Calculated properties

1. TaW2Mo5 in I4/mmm: r²SCAN volume 16 Å³/atom